At the DFT (r2SCAN) level, Y2Mo3O12 (C2/c) shows a band-gap shift per unit pressure of 28.6 meV/GPa, a computed band gap volume deformation potential of -2.22 eV, a computed dE_g^dir/d ln V of -1.90 eV and an inverse volume compressibility of 77.6 GPa.
According to r2SCAN shifted to the HSE06 gap, RbAl(SeO4)2 (P-3m1, No. 164) has a refractive index extrapolated to infinite wavelength of 1.60, an ε∞ of 2.57, a refractive index at a wavelength of 589 nm of 1.62, a long-wavelength Δn of 0.009, a birefringence at a wavelength of 589 nm of 0.011 and an Abbe number (νd) of 56.
At the DFT (r2SCAN) level, La5MgS8 (I-4) shows a density of states at the Fermi energy of 0.39 per eV per atom.
According to r2SCAN+rVV10, CaScBi2 (R-3m) has a ρλ along the worst axis of 47.0 ×10⁻¹⁶ Ω m².
According to DFT (r2SCAN), Ba5SrO6 (C2/m, No. 12) has an E(VB) − E(VB−1) of 0.04 eV.
At the r2SCAN+rVV10 level, BaPt2Bi2 (I4/mmm) shows a Ba 5p electron count per atom (filled states) of 6.0, a Ba 5p-band center vs. EF (occupied states) of -13.66 eV, a Pt 5d electron count per atom (filled states) of 9.1, a Pt 5d-band center vs. EF (occupied states) of -3.02 eV, a Bi 6s electron count per atom (filled states) of 1.8 and a Bi 6s-band center vs. EF (occupied states) of -11.07 eV.
According to r2SCAN+rVV10, CsRb2HTe (P4/mmm, No. 123) has an E_f of -0.86 eV per atom.
According to r2SCAN+rVV10 shifted to the HSE06 gap, Rb2NdYSe4 (P2/m, No. 10) (remark: 4f levels left out) has a computed excess of the optical onset over the energy gap of 0.57 eV, a direct absorption onset at α = 10 μm⁻¹ of 3.42 eV, a direct absorption coefficient at 589 nm of 0.00 per μm and a limiting efficiency of a 0.5-micrometre-thick solar cell based on the direct absorption spectrum of 2.8 %.
At the DFT (r2SCAN) level, Rb2Cr2O7 (C2/c) shows a convex hull distance ΔE_hull of 0.0 meV atom⁻¹, a cohesive energy of the solid of 4.61 eV per atom and a crystal density of 3.29 g cm⁻³. Experiment gives Rb2Cr2O7 (triclinic, P-1) a density of 3.125 g/cm³.
At the hybrid DFT (HSE06) level, C2H6CsNO4S2 (P21/c) shows a computed minimum vertical gap between the valence and conduction bands of 7.40 eV and a computed band gap with SOC of 7.40 eV.
At the r2SCAN+rVV10 level, RbAuBr6 (P-1, No. 2) shows a convex hull distance ΔE_hull of 7 meV atom⁻¹, a cohesive energy of the solid of 2.33 eV per atom, a crystal density of 4.81 g cm⁻³ and a formation energy with SOC of -0.635 eV per atom.
According to DFT (r2SCAN), ScRuAl3 (Pm-3m, No. 221) has an unscreened Drude plasma energy of 3.71 eV, a lowest plasmon frequency of 17.42 eV, an absorptance averaged over the solar spectrum in the opaque limit of 49 %, a visible transmittance T_vis at a film thickness of 10 nm of 26 % and a mean interband ε″ (800–2500 nm) of 18.